First-principles data

Formula; Case; Method; Remark; Energy relative to the polar orthorhombic Pca2_1 film [meV per formula unit]
polar orthorhombic HfO2 (space group Pca2₁); clamped to the polar phase's (101) plane at 0% biaxial strain, in its own lowest orientation; r2SCAN+rVV10; not checked against measurements; 0.0